Computed values

Formula; Symmetry; System; Functional; Remark; Result
C22Br14; C2/m; -; rVV10; -; lowest optical-branch frequency at the BZ center (negative for an imaginary mode) -29.75 cm^-1
ZrTiPd2; P4/mmm; -; PBEsol; without LO-TO splitting; highest optical phonon frequency at Γ 246 cm^-1
MgTaAu6; P4/mmm; (100) in-plane biaxial strain of +2.4%; r2SCAN; -; average volume per atom 17.7 Å³/atom
Ba5AuZn4; P4/mmm; uniaxially strained by +1.5% along [100]; HSE06; doubtful; E_strain 0.978 meV atom⁻¹
Mg3PdAu5Zn3; Imm2; uniaxially strained by +1.5% along [100]; HSE06; -; "DOS near EF (about ±0.4 eV) 0.228 states/eV per atom; E_strain 1.159 meV atom⁻¹; tension-positive uniaxial stress 0.919 GPa"
Sc2PdZn; Fm-3m; -; PBEsol; -; formation energy from the elements -0.62 eV per atom
WO2; Fm-3m; -; vdW-DF2; -; bulk modulus B 260 GPa
CsKLiSb; P21/m; -; PBEsol; doubtful; static dielectric constant κ 12.8
Pb2Sn3O8; C2/m; -; r2SCAN-L; -; conduction-band effective mass 0.42 mₑ
TiTaSTe3; P3m1; on the lattice of ZrTaSTe3; HSE06+D3(BJ); -; DOS near EF (about ±0.2 eV) 0.497 states/eV per atom
HgSnAs2; Pmm2; -; PBEsol; -; energy relative to the ordered I-42d structure 17.90 meV atom⁻¹
RbCuMnTe2; I-4m2; uniaxially strained by +1.2% along [001]; MACE-MPA-0 (machine-learned potential); -; average volume per atom 30.0 Å³/atom
Ru2Mn; P-3m1; on the lattice of Fe2Mn; LDA; -; "DOS near EF (about ±0.2 eV) 1.329 states/eV per atom; average Fermi velocity 3.367 10⁵ m/s; spin polarization P close to the Fermi level 36.43 %; maximum spin magnetic moment on a single atom 0.954 μ_B; magnetocrystalline anisotropy per atom (positive favours an easy axis over an easy plane) -0.026 meV atom⁻¹; Ku -0.402 MJ/m³"
V2WCr2; R-3m; -; HSE06; -; DOS near EF (about ±0.2 eV) 0.416 states/eV per atom
AgAsF4; P4/mmm; -; PET-MAD-S 1.6+D3(BJ) (machine-learned potential); -; average volume per atom 13.0 Å³/atom
Xe; P63/mmc; at 3 GPa; rVV10; -; conduction-band effective mass 0.29 mₑ